## RuMnBaP2 [I-4m2]
DFT-r2SCAN results
net magnetic moment: 0.5 μB per atom